DFT results

Q: What does DFT-LDA give for TiVW [P3m1]?
A: The D(E) averaged from about 0.2 eV below to about 0.2 eV above EF is 1.271 states/eV per atom and the mean magnitude of the group velocity on the Fermi surface is 2.789 10⁵ m/s.